Calculated properties

Q: What does r²SCAN give for tetragonal Mn3FeAl4 (I4/mmm)?
A: The formation energy is -0.30 eV per atom.

Task: estimate the r²SCAN result for tetragonal Mn3Pd7 (I4/mmm).
Answer: formation energy -0.41 eV per atom

Task: estimate the r²SCAN result for hexagonal Ti2AlN (P6_3/mmc).
Answer: formation energy -1.29 eV per atom

Q: What does r²SCAN give for orthorhombic Pr2IrB10 (Pbam)?
A: The formation energy is -0.64 eV per atom.

Task: estimate the r²SCAN result for rhombohedral TiVC2 (R-3m).
Answer: formation energy -0.77 eV per atom

Task: estimate the r²SCAN result for Y2PtGa3 (Cm).
Answer: formation energy -0.96 eV per atom

Q: What does r²SCAN give for cubic Hf3ZrC4 (Pm-3m)?
A: The formation energy is -1.06 eV per atom.

Task: estimate the r²SCAN result for MnCuAl2 (P4/mmm).
Answer: formation energy -0.28 eV per atom

Q: What does GGA-PBEsol give for tetragonal Nb5Pd4As4 (I4/m)?
A: The formation energy is -0.57 eV per atom.

Task: estimate the r²SCAN result for triclinic LiCdBO3 (P-1).
Answer: formation energy -2.15 eV per atom

Q: What does r2SCAN+rVV10 give for cubic Sr6HfO8 (Fm-3m)?
A: The formation energy is -3.23 eV per atom.

Q: What does r2SCAN+rVV10 give for HoS (Fm-3m)?
A: The formation energy is -2.29 eV per atom.